We ran harmonic transition-state theory on rev-vdW-DF2 on the reaction of adsorbed hfac with adsorbed H₂O to give adsorbed Hhfac and adsorbed OH on Cu(111) (Hhfac: hexafluoroacetylacetone (enol), hfac: hexafluoroacetylacetonate) (remark: this method missed its lab check on barriers) and found that its log10 of the site-normalized backward rate constant in s⁻¹ at unit coverages, 300 °C is 10.8.
We ran harmonic transition-state theory on r2SCAN+rVV10//rev-vdW-DF2 on the reaction HI* → H* + I* on Si-terminated tetragonal MoSi2(112) precovered with 14.5 O per nm² (1.24 nm² cell) (remark: the same calculation in rev-vdW-DF2 missed its lab check on clean surfaces' barriers; the surface itself rearranges; the layer has a lower arrangement that the search missed; may include a further rebuilding of the surface; the products may have a lower form, or attract) and found that its log10 of the site-normalized backward rate constant in s⁻¹ at unit coverages, 300 °C is -0.1.
We ran harmonic transition-state theory on optB88-vdW//rev-vdW-DF2 on the reaction NiCl₂* + SiCl₃* → NiCl* + SiCl₄* on the Ni/Si-terminated NiSi(111) surface (remark: the same calculation in rev-vdW-DF2 missed its lab check on barriers; further bonds break past the saddle) and found that its log10 of the site-normalized backward rate constant in s⁻¹ at unit coverages, 300 °C is 13.1.
When the dissociation of adsorbed C2 into 2 C adatoms on Si-terminated CoSi₂(111) is calculated with harmonic transition-state theory on rev-vdW-DF2 (remark: this method missed its lab check on barriers; the surface itself rearranges; the saddle has no imaginary mode on a rigid slab; the barrier may be too low, as DFT didn't follow the whole path), the log10 of the site-normalized backward rate constant in s⁻¹ at unit coverages, 300 °C is 7.7.
We ran harmonic transition-state theory on RPBE//rev-vdW-DF2 on the reaction Al(acac)(CH3)2* → Al(acac)(CH3)* + CH3* on Al/Co-terminated CoAl(110) (acac: acetylacetonate) (remark: the program warned about an electronic state) and found that its log10 of the site-normalized backward rate constant in s⁻¹ at unit coverages, 300 °C is 6.4 and its log10 of the fraction of gas-phase collisions with the surface that lead to reaction at 300 °C is -14.2.
We ran harmonic transition-state theory on RPBE//rev-vdW-DF2 on the elementary step cyclo[C(CH₂CH₃)(SiI)CHCHCHCH]* → C5H4Et* + SiI* on δ-Ni₂Si(100) (Ni termination, cell axes b < a < c) (remark: a bond is so stretched that an adsorbate may be little more than its pieces; only an estimate, as no saddle converged) and found that its log10 of the site-normalized backward rate constant in s⁻¹ at unit coverages, 300 °C is 3.5.
When the reaction [CH3][N]1[Si]2[N]([CH3])[C]12[CH3]* → cyclo[C(CH3)(NCH3)N(CH3)Si]* on Ru(10-11) is calculated with harmonic transition-state theory on RPBE//rev-vdW-DF2 (remark: a pose with a barely broken bond is lower; further bonds break past the saddle), the log10 kb(300 °C) in s⁻¹, backward reaction is 8.2.
When Al(CH₃)₃(a) → Al(CH₃)₂(a) + CH₃(a) on the cobalt (0001) surface is calculated with harmonic transition-state theory on optB88-vdW//rev-vdW-DF2 (remark: the same calculation in rev-vdW-DF2 missed its lab check on barriers; it probably has a faster way to split; no saddle, as the path falls straight to the products; a reactant or product has no intact minimum), the log10 of the site-normalized backward rate constant in s⁻¹ at unit coverages, 300 °C is 9.1.
When the decomposition of CH₃CH₂C* to CH₃CHC* and H* on the Sc/Si-terminated (010) surface of ScSi indexed with c < a < b is calculated with harmonic transition-state theory on RPBE//rev-vdW-DF2, the log10 of the site-normalized backward rate constant in s⁻¹ at unit coverages, 300 °C is 5.6.
We ran harmonic transition-state theory on r2SCAN+rVV10//rev-vdW-DF2 on cleavage of chlorine from surface-bound SiH₃Cl, with SiH₃ and Cl both staying adsorbed, on C54-TiSi₂(111) terminated by silicon (remark: the same calculation in rev-vdW-DF2 missed its lab check on barriers) and found that its log10 of the site-normalized backward rate constant in s⁻¹ at unit coverages, 300 °C is 6.9 and its log10 of the fraction of gas-phase collisions with the surface that lead to reaction at 300 °C is -3.5.
We ran harmonic transition-state theory on r2SCAN+rVV10//rev-vdW-DF2 on the reaction Al(CH3)2(Cp)* → Al(CH3)2* + (Cp)* on Al-terminated Al3Ti(110) (remark: the same calculation in rev-vdW-DF2 missed its lab check on barriers; a reactant or product has no intact minimum) and found that its log10 of the site-normalized backward rate constant in s⁻¹ at unit coverages, 300 °C is 4.0.
When hydrogen abstraction from N₂H₄* by acac*, yielding NH₂NH* and Hacac*, on Rh(111) (Hacac: acetylacetone (enol), acac: acetylacetonate) is calculated with harmonic transition-state theory on optB88-vdW//rev-vdW-DF2 (remark: the same calculation in rev-vdW-DF2 missed its lab check on barriers), the log10 of the site-normalized backward rate constant in s⁻¹ at unit coverages, 300 °C is 9.3.
We ran harmonic transition-state theory on RPBE//rev-vdW-DF2 on the reaction CpH* → (Cp)* + H* on Si-terminated TiSi(210) (axes b < c < a) (remark: the saddle is mainly another motion than the bond's breaking) and found that its log10 of the site-normalized backward rate constant in s⁻¹ at unit coverages, 300 °C is 4.3 and its log10 of the fraction of gas-phase collisions with the surface that lead to reaction at 300 °C is -8.9.
When *CH₃CCH₂ → *CH₃CCH + *H over Mo(110) is calculated with harmonic transition-state theory on optB88-vdW//rev-vdW-DF2 (remark: the same calculation in rev-vdW-DF2 missed its lab check on barriers; no saddle, as the path falls straight to the products), the log10 of the site-normalized backward rate constant in s⁻¹ at unit coverages, 300 °C is 2.2.
When AlH(hfac)(a) → AlH(a) + hfac(a) on the iridium (111) surface (hfac: hexafluoroacetylacetonate) is calculated with harmonic transition-state theory on r2SCAN+rVV10//rev-vdW-DF2 (remark: the same calculation in rev-vdW-DF2 missed its lab check on barriers), the log10 of the site-normalized backward rate constant in s⁻¹ at unit coverages, 300 °C is 10.1.
We ran harmonic transition-state theory on r2SCAN+rVV10//rev-vdW-DF2 on the reaction Ta(CH₃)₄Cl* + H* → Ta(CH₃)₃Cl* + CH₄* on Al-terminated Al₃Ta(110) (remark: the same calculation in rev-vdW-DF2 missed its lab check on barriers; a lower path, on which other bonds change too, may exist) and found that its log10 of the site-normalized backward rate constant in s⁻¹ at unit coverages, 300 °C is -7.4.